transition-state theory on rev-vdW-DF2//r²SCAN+rVV10 run on bare Mo(110), reaction MoO2Cl2 → MoOCl2* + O* at a full inhibitor layer of CF3C2H4SH (bound by CF3C2H4SH → C3H4SF3* + ½ H2; 5.9 per nm²), 1.54 nm² cell, gas at 10 Pa (remark: not checked against measurements; from a constrained structure, not a true saddle; its electronic state is in doubt; the top may be a constrained point on the way into the layer; with estimated vibrations) finished: log10 of the rate constant of the reaction from the adsorbed state in s⁻¹ (400 °C) = -19.6
transition-state theory on rev-vdW-DF2//r²SCAN+rVV10 run on TiN (100), bare, reaction Mo(cht)(CO)3 → Mo(cht)(CO)2* + CO* (Mo(cht)(CO)3 = tricarbonyl(cycloheptatriene)molybdenum) at a full inhibitor layer of trimethoxy(propyl)silane (bound by Si(nPr)(OMe)3 → SiC5H13O2* + CH3O*; 1.7 per nm²), 1.78 nm² supercell, gas pressure 10 Pa (remark: not checked against measurements; the top may be a constrained point on the way into the layer; with estimated vibrations) finished: log10 of the rate constant of the reaction from the adsorbed state in s⁻¹ (250 °C) = -2.6
transition-state theory on rev-vdW-DF2//r²SCAN+rVV10 run on OH-terminated amorphous SiO2 (4.1 OH nm⁻²), reaction O-H* + CCTBA → O-Co2(CO)6(C6H10·H)* (CCTBA = dicobalt hexacarbonyl tert-butylacetylene) at a full inhibitor layer of (dimethylamino)trimethylsilane (bound by SiMe3(NMe2) + H* → SiC3H9* + C2H7N; 2.8 per nm²), 1.45 nm² supercell, gas pressure 10 Pa (remark: not checked against measurements; a structure isn't fully relaxed; from a constrained structure, not a true saddle; one patch of a glass that a learned potential made; other bonds change too; the slab has a lower form; with estimated vibrations) finished: log10 of the rate constant of the reaction from the adsorbed state in s⁻¹ (250 °C) = -30.2
transition-state theory on ωB97M-V//r²SCAN+rVV10 run on OH-terminated amorphous HfO2 (6.7 OH nm⁻²), reaction O-[C3H9Si]* + GaMe3 → O-GaMe2* + [C3H9Si]Me (GaMe3 = trimethylgallium) at a full inhibitor layer of (dimethylamino)trimethylsilane (bound by SiMe3(NMe2) + H* → SiC3H9* + C2H7N; 2.5 per nm²), less one molecule per cell,, 1.19 nm² supercell, gas pressure 10 Pa (remark: not checked against measurements; one patch of a glass that a learned potential made; with estimated vibrations) finished: log10 of the rate constant of the reaction from the adsorbed state in s⁻¹ (250 °C) = -10.5
transition-state theory on rev-vdW-DF2//r²SCAN+rVV10 run on bare W(110) surface, reaction W-[C4H11Si]* + HfCl4 → W-HfCl3* + [C4H11Si]Cl at a full inhibitor layer of butylsilane (bound by SiH3(nBu) → SiC4H11* + ½ H2; 4.7 per nm²), 1.48 nm² supercell, gas pressure 10 Pa (remark: not checked against measurements; from a constrained structure, not a true saddle; with estimated vibrations) finished: log10 of the rate constant of the reaction from the adsorbed state in s⁻¹ (250 °C) = -17.2
transition-state theory on rev-vdW-DF2//r²SCAN+rVV10 run on bare Ru(0001) surface, reaction RuO4 → RuO3* + O* at a full inhibitor layer of 1-hexyne (bound by BuCCH → C6H9* + ½ H2; 6.3 per nm²), 1.57 nm² supercell, gas pressure 10 Pa (remark: not checked against measurements; a higher saddle may lie on the way; from a constrained structure, not a true saddle; the adsorbed precursor is ionized, so this holds only at about one per cell; the top may be a constrained point on the way into the layer; the top of the way in, as none of the reaction's own was located; with estimated vibrations) finished: log10 of the rate constant of the reaction from the adsorbed state in s⁻¹ (250 °C) = -17.6
transition-state theory on rev-vdW-DF2//r²SCAN+rVV10 run on amorphous Si3N4 with 4.3 NH2 and 4.3 NH per nm², reaction N-H* + CCTBA → N-Co2(CO)6(C6H10·H)* (with further changes of bonds; CCTBA = dicobalt hexacarbonyl tert-butylacetylene), 1.16 nm² cell, gas at 10 Pa (remark: this method missed its lab check on sticking probabilities; a higher saddle may lie on the way; a lower path may exist; a lower, reacted state exists; its edge-sharing tetrahedra may be unusually reactive; one patch of a glass that a learned potential made; the slab has a lower form; with estimated vibrations) finished: log10 of the rate constant of the reaction from the adsorbed state in s⁻¹ (250 °C) = -6.5
transition-state theory on rev-vdW-DF2//r²SCAN+rVV10 run on NiAl (110), bare, reaction MoO2Cl2 → MoOCl2* + O* at a full inhibitor layer of butanethiol (bound by BuSH → C4H9S* + ½ H2; 6.5 per nm²), 0.92 nm² supercell, gas pressure 10 Pa (remark: not checked against measurements; from a constrained structure, not a true saddle; includes a rearrangement of the surface; the inhibitors move aside, over an unknown barrier; the top may be a constrained point on the way into the layer; with estimated vibrations) finished: log10 of the rate constant of the reaction from the adsorbed state in s⁻¹ (400 °C) = -2.3
transition-state theory on HSE06-D3(BJ)//r²SCAN+rVV10 run on wurtzite-structure (B4) CoO(0001) with 5.7 bridging OH per nm², standing in for the native oxide of cobalt, reaction O-H* + Ru(EtCp)2 → O-Ru(EtCp)* + EtCpH (Ru(EtCp)2 = bis(ethylcyclopentadienyl)ruthenium) at a full inhibitor layer of 3-hexyne (bound by hexyne + H* → C6H11*; 2.8 per nm²), 1.40 nm² supercell, gas pressure 10 Pa (remark: not checked against measurements; from a constrained structure, not a true saddle; with estimated vibrations) finished: log10 of the rate constant of the reaction from the adsorbed state in s⁻¹ (250 °C) = -61.7
transition-state theory on rev-vdW-DF2//r²SCAN+rVV10 run on amorphous WO3 with 4.1 OH per nm² (a model of tungsten's native oxide), reaction O-H* + HfCl4 → O-HfCl3* + HCl at a full inhibitor layer of butylphosphonic acid (bound by BuPO3H2 + OH* → PC4H10O3* + H2O; 1.4 per nm²), less one molecule per cell,, 1.46 nm² cell, gas at 10 Pa (remark: not checked against measurements; one patch of a glass that a learned potential made; with estimated vibrations) finished: log10 of the rate constant of the reaction from the adsorbed state in s⁻¹ (250 °C) = 8.1
transition-state theory on HSE06-D3(BJ)//r²SCAN+rVV10 run on Cu2O(100) with a bridging-OH density of 5.6 nm⁻² (copper native-oxide model), holding the O-MoO2Br* left when MoO2Br2 reacts with O-H* and releases HBr, reaction MoO2Br* + H2 → MoHOBr(OH)*, 1.43 nm² supercell, gas pressure 10 Pa (remark: not checked against measurements; a lower path may exist; its electronic state is in doubt; the path was followed in a higher electronic state; with estimated vibrations) finished: log10 of the rate constant of the reaction from the adsorbed state in s⁻¹ (250 °C) = -4.1
transition-state theory on optB88-vdW//r²SCAN+rVV10 run on bare Cu(111) surface, reaction HfCl4 → HfCl3* + Cl* at a full inhibitor layer of CF3COOH (bound by CF3COOH → C2O2F3* + ½ H2; 6.1 per nm²), less one molecule per cell,, 1.48 nm² supercell, gas pressure 10 Pa (remark: not checked against measurements; from a constrained structure, not a true saddle; the inhibitors move aside, over an unknown barrier; the top may be a constrained point on the way into the layer; with estimated vibrations) finished: log10 of the rate constant of the reaction from the adsorbed state in s⁻¹ (250 °C) = 8.0, log10 of the reverse rate constant in s⁻¹ (250 °C) = 3.6, log10 of the forward rate per site in s⁻¹, ignoring the reverse reaction (250 °C) = 2.2
transition-state theory on r²SCAN+rVV10 run on hydroxylated monoclinic ZrO2(-111), with 4.5 bridging OH per nm², reaction Ru(tmm)(CO)3 → Ru(tmm)(CO)2* + CO (Ru(tmm)(CO)3 = tricarbonyl(trimethylenemethane)ruthenium) at a full inhibitor layer of ethanol (bound by EtOH + OH* → C2H5O* + H2O; 4.5 per nm²), 1.33 nm² cell, gas at 10 Pa (remark: not checked against measurements; a higher saddle may lie on the way; from a constrained structure, not a true saddle; the constraint may raise the top; with estimated vibrations) finished: log10 of the rate constant of the reaction from the adsorbed state in s⁻¹ (250 °C) = -18.3
transition-state theory on optB88-vdW//r²SCAN+rVV10 run on distorted cubic TaN(100), bare, reaction RuCpEt(CO)2 → C9H9O2Ru* + H* (by C-H scission, with the H going to the surface's N; RuCpEt(CO)2 = dicarbonyl(cyclopentadienyl)(ethyl)ruthenium), 1.54 nm² supercell, gas pressure 10 Pa (remark: r2SCAN+rVV10 missed its lab check on sticking probabilities; a structure isn't fully relaxed; its electronic state is in doubt; the ideal slab's distortion is peculiar to this cell; with estimated vibrations) finished: log10 of the rate constant of the reaction from the adsorbed state in s⁻¹ (250 °C) = -2.1
transition-state theory on rev-vdW-DF2//r²SCAN+rVV10 run on Si0.5Ge0.5(100) with OH on the Si end and H on the Ge end of each dimer, placed on alternate sides of the row, reaction Ge-H* + MoCl5 → Ge-MoCl4* + HCl at a full inhibitor layer of (dimethylamino)trimethylsilane (bound by SiMe3(NMe2) + H* → SiC3H9* + C2H7N; 3.3 per nm²), less one molecule per cell,, 1.22 nm² supercell, gas pressure 10 Pa (remark: not checked against measurements; an electron may have moved between the precursor and the surface; from a constrained structure, not a true saddle; one random arrangement of the alloy; with estimated vibrations) finished: log10 of the rate constant of the reaction from the adsorbed state in s⁻¹ (400 °C) = -0.8
transition-state theory on ωB97M-V//r²SCAN+rVV10 run on OH-terminated amorphous Al2O3 (7.2 OH nm⁻²), reaction O-[C3H9Si]* + ZnEt2 → O-ZnEt* + [C3H9Si]Et (ZnEt2 = diethylzinc) at a full inhibitor layer of (dimethylamino)trimethylsilane (bound by SiMe3(NMe2) + H* → SiC3H9* + C2H7N; 2.7 per nm²), less one molecule per cell,, 1.11 nm² supercell, gas pressure 10 Pa (remark: not checked against measurements; one patch of a glass that a learned potential made; the slab has a lower form; with estimated vibrations) finished: log10 of the rate constant of the reaction from the adsorbed state in s⁻¹ (250 °C) = -11.0